MnP-type nickel monosilicide(001), 11.0 Å film
functional: MACE-MPA-0 (machine-learned potential)
surface energy per unit area: 1.89 J/m^2

Ga2AlAsSb2 (space group Imm2), (010) surface, 8.5 Å film
functional: PET-MAD-S 1.6 (machine-learned potential)
surface energy per unit area: 0.60 J/m^2

Mg2Ti3O8(100) (space group #12), 9.7 Å film
functional: PBE
surface energy per unit area: 0.61 J/m^2

body-centered cubic elemental potassium(111), 16.6 Å film
functional: revPBE
surface energy per unit area: 0.25 J/m^2
lab value: K (Im-3m): mean surface energy = 0.12 J/m²

FeSi-type RuSi (space group P213), (001) surface, 9.3 Å film
functional: PET-OMat-S (machine-learned potential)
surface energy per unit area: 2.10 J/m^2

TiRuO4(100) (space group #113), 7.0 Å film
functional: PBE
surface energy per unit area: 1.11 J/m^2

VMoPt4(100) (space group #12), 16.8 Å film
functional: PBE
surface energy per unit area: 2.26 J/m^2

In (indium metal) (space group #166), (10-11) surface plane, 8.6 Å film
functional: r2SCAN+D3(BJ)
remark: doubtful: it includes the strain energy of another functional's geometry
surface energy per unit area: 0.46 J/m^2
lab value: In (I4/mmm): mean surface energy = 0.674 J/m² (high temperature, near melting point)

SrMgO2 (space group Pnma), (001) surface, 10.8 Å film
functional: PBEsol
surface energy per unit area: 1.18 J/m^2

Ca2PbO4 (dicalcium lead tetraoxide) (space group #55), (010) surface plane, 9.7 Å film
functional: PBEsol
surface energy per unit area: 1.10 J/m^2

WAlAs (space group I4mm), (110) surface, 11.6 Å film
functional: PET-OMat-S (machine-learned potential)
surface energy per unit area: 1.51 J/m^2

InAl4P3As2 (space group Cm), (010) surface, 8.0 Å film
functional: PET-OMat-S (machine-learned potential)
surface energy per unit area: 0.71 J/m^2